Simulation summary

Mg-Nb co-doped m-ZrO2 (P21/c), 6.25 cat% Mg and 12.5 cat% Nb, σ = 0, single SQS configuration, Zr26Nb4Mg2O64 | r²SCAN+rVV10 | average AIM (Bader) charge of Nb: 2.86 e | average AIM (Bader) charge of Zr: 2.68 e | average AIM (Bader) charge of Mg: 1.78 e | average AIM (Bader) charge of O: -1.32 e